crystal & space group & case & method & remark & result \\
\hline
low-density amorphous InGaZnO₄ (5.53 g/cm³) & - & In atom (bonded to 5 O; to 6 O without the defect; 2.49 Å from the defect) at an O vacancy (charge 0; the missing O was bonded to 3 In and 1 Zn; nearest metals In at 1.7 Å, Zn at 2.0 Å, In at 2.5 Å, In at 2.9 Å and In at 2.9 Å) & DFT-r2SCAN & not checked against measurements; a learned potential made the glass; with the core hole its sign may differ & initial-state ΔBE(In 1s) vs. the In mean in the defect-free film 0.00 eV; In 1s BE shift (initial state only, same atom, defective minus pristine) 0.37 eV \\
one F atom replacing one O atom in amorphous In-Zn oxide (In:Zn atomic ratio 2:1) & - & on a fourfold-coordinated O site with In neighbors at 2.10, 2.18, 2.26 and 2.26 Å in the defect-free host & DD-PBE0 & a learned potential made the glass; not checked against measurements; one site in one model & reaction energy ΔE for V_O (charge 0) + ½F₂ → filled site (charge +1) with EF at the conduction band minimum (negative if favourable) -4.58 eV; reaction energy ΔE for V_O (charge +2) + ½F₂ → filled site (charge +1) with EF at the conduction band minimum (negative if favourable) -4.38 eV \\
a shorted capacitor of tetragonal (P4mm) PbTiO3 (001) between Al(001) electrodes & - & 17 cation planes thick, ending in TiO2, fcc Al strained to fit the film, abrupt single-domain model & PBEsol on r²SCAN+rVV10 geometries & the same calculation in r2SCAN+rVV10 missed its lab check; sensitive to the k-mesh; carriers spilled into the film in r2SCAN+rVV10, so barriers and fields reflect a pinned band edge, not the interface; includes any change in the interface's bonding & switching-induced shift of the electron injection barrier (P away from minus toward the electrode) 0.18 eV \\
the gas-phase ion-pair formation e⁻ + SiMe3(OPh) → SiMe2(OPh)⁺ + CH3⁻ + e⁻ & - & - & r²SCAN-D4//ωB97X-D3(BJ) & not checked against measurements & thermochemical onset at 0 K 9.94 eV \\
dried amorphous SiO2, with strained, exposed Si and 1.4 free OH per nm² & - & PCl3 adsorbed, 1.45 nm² cell & r²SCAN+rVV10 & one patch of a glass that a learned potential made; the slab has a lower form & change in the cell's dipole moment on adsorption (positive if its positive end points outward) 0.07 e Å; zero-point energy correction to the adsorption energy 0.02 eV; entropy change on adsorption (harmonic approximation, 250 °C, 1 bar) -153 J/(mol K) \\
Si(100)-(2×1), with one F on each dimer atom & - & one impact of a neutral 35 eV Ar atom, incident along the normal, on a line that passes 1.31 Å from Si 2.5 Å below the top and 0.63 Å from Si 3.9 Å below the top, slab at 0 K, depths below the host's highest atom, negative above it & r²SCAN molecular dynamics & one trajectory, not a mean & lattice kinetic energy of the slab at time 1 fs 0.00 eV; lattice kinetic energy of the slab at time 6 fs 0.00 eV; lattice kinetic energy of the slab at time 11 fs 0.01 eV; lattice kinetic energy of the slab at time 16.1 fs 0.08 eV; lattice kinetic energy of the slab at time 21.2 fs 0.34 eV; lattice kinetic energy of the slab at time 26.3 fs 0.62 eV \\
a-InGaZnO (In:Ga:Zn = 5:1:3) & - & O atom (bonded to 4 In at 2.16 to 2.24 Å), quenched structure 3, no defects & DFT-r2SCAN & such values missed their lab check; a learned potential made the glass & C_Q(¹⁷O) 2.30 MHz; electric field gradient asymmetry parameter 0.70 \\
the reaction AlH3Cl* → AlH3* + Cl* on Al/Co-terminated CoAl(110) & - & - & r²SCAN+rVV10//rev-vdW-DF2 & this method puts whole depositions too far uphill; the slab's lower magnetic state isn't used & energy change of the surface reaction, each species adsorbed on its own -0.32 eV \\
amorphous In-Ga-O with In:Ga = 1:2 & - & In atom (bonded to 5 O; 3.35 Å from the defect) at an O vacancy holding one H (charge +1; as H on metal; the missing O was bonded to 4 In; nearest metals In at 2.1 Å, In at 2.2 Å, In at 2.3 Å, Ga at 3.3 Å and In at 3.6 Å) & DFT-r2SCAN & such values missed their lab check, which had only other elements; a learned potential made the glass & QCC C_Q for In-115 -180 MHz; electric field gradient asymmetry parameter 0.82 \\
NbS & P6̄m2, hexagonal & r²SCAN geometry & r²SCAN + Boltzmann transport with a constant mean free path & this method missed its lab check & ordinary low-field Hall coefficient RH for B ∥ a at 295 K (negative for electrons) -0.796 ×10⁻¹⁰ m³/C; low-field ordinary Hall coeff. (295 K, B ∥ c, n-type negative) -1.26 ×10⁻¹⁰ m³/C; low-field ordinary Hall constant at 295 K, averaged over field directions (positive if hole-like) -0.949 ×10⁻¹⁰ m³/C \\
(112̄0) 4H-SiC with a nitrided SiO₂ dielectric & - & Si atom (bonded to 1 N at 1.89 Å and 2 C at 2.05 to 2.08 Å; 0.0 Å from the defect's centre; 0.4 Å into the 4H-SiC from the interface) at a Si dangling bond (backed by two C and one N) (charge -1; 0.4 Å into the 4H-SiC from the interface) in a stack & HSE06 ΔSCF & atoms' shifts narrowly missed their lab check; one small model of the interface; the frozen core made Si's shifts 12% too large in test molecules & change in the same atom's Si 2p binding energy on introducing the defect -2.06 eV \\
cleavage of hydrogen from surface-bound HN(CH₃)₂, with N(CH₃)₂ and H both staying adsorbed, on θ-CuAl₂(001) terminated by aluminum & - & - & optB88-vdW//rev-vdW-DF2 & the same calculation in rev-vdW-DF2 missed its lab check & forward barrier Ea,fwd, referenced to the adsorbed reactant 0.88 eV; transition-state energy relative to the gas-phase reactant -0.36 eV \\